| Formula | Symmetry | System | Theory | Remark | Log10 of the equilibrium pairing constant (the pairs' concentration over the product of the lone atoms', all per host atom, in dilute solution at 100 °C) | Log10 of the equilibrium pairing constant (the pairs' concentration over the product of the lone atoms', all per host atom, in dilute solution at 400 °C) |
|---|---|---|---|---|---|---|
| Al | Fm-3m, #225 | Mo_Al + N_i defect complex, 108-atom host supercell | RPBE on rescaled r2SCAN geometries | not checked against measurements; takes r2SCAN's k-mesh correction, which is too large for this functional; the interaction reaches far, so further shells and periodic images may matter; may not be converged with the k-mesh; only an order of magnitude, with no vibrational entropy | 3.1 | 2.2 |